formula, system, theory, remark, ²H QCC (C_Q) [MHz], EFG asymmetry parameter η
amorphous In-Zn oxide (In:Zn = 1:5), "H atom (neighbours Zn at 1.73 Å (which has 3 O), In at 1.82 Å (4 O), Zn at 2.16 Å (3 O); nearest O at 2.50 and 2.67 Å) at an O vacancy holding one H (charge -1; as H on metal; the missing O was bonded to 1 In and 3 Zn; nearest metals Zn at 1.7 Å, Zn at 1.9 Å, In at 2.1 Å, Zn at 2.6 Å and Zn at 2.9 Å)", HSE06 on r2SCAN geometries, "such values missed their lab check, which had only other elements; a learned potential made the glass; it may ionize in a larger cell; metals trap two of the electrons, and in HSE06 such forms are almost never as stable as charge +1", -0.043, 0.82
"amorphous mixed oxide of indium, gallium and zinc in the atomic proportions 2:1:2", "H atom (neighbours In at 1.83 Å (which has 4 O), In at 2.03 Å (5 O); nearest O at 2.48 and 2.51 Å) at interstitial H (charge -1; as H on metal; nearest metals In at 1.8 Å, In at 2.0 Å, Zn at 2.4 Å, Zn at 2.7 Å and In at 3.2 Å)", HSE06 on r2SCAN geometries, "such values missed their lab check, which had only other elements; a learned potential made the glass; usually not the lowest form at this charge", 0.042, 0.71
In-Ga-O in the amorphous phase (In:Ga at. ratio 1:2), "H atom (neighbours Ga at 1.70 Å (which has 4 O), In at 1.99 Å (5 O); nearest O at 2.50 and 2.50 Å) at an O vacancy holding one H (charge -1; as H on metal; the missing O was bonded to 3 In and 1 Ga; nearest metals Ga at 1.8 Å, In at 2.2 Å, In at 2.4 Å, In at 2.7 Å and Ga at 2.8 Å)", r2SCAN meta-GGA, "such values missed their lab check, which had only other elements; a learned potential made the glass; metals trap two of the electrons, and in HSE06 such forms are almost never as stable as charge +1; includes a lasting rearrangement of the glass", 0.068, 0.07
amorphous In-Zn oxide (In:Zn = 1:2), "H atom (neighbours Zn at 1.65 Å (which has 3 O), In at 2.00 Å (5 O), In at 2.17 Å (4 O); nearest O at 2.61 and 2.86 Å) at an O vacancy holding two H (charge +2; as one H on metal and a hydroxyl; the missing O was bonded to 2 In and 1 Zn; nearest metals Zn at 1.9 Å, In at 2.0 Å, In at 2.0 Å, In at 3.2 Å and Zn at 3.9 Å)", LAK on r2SCAN geometries, "such values missed their lab check, which had only other elements; a learned potential made the glass", 0.051, 0.85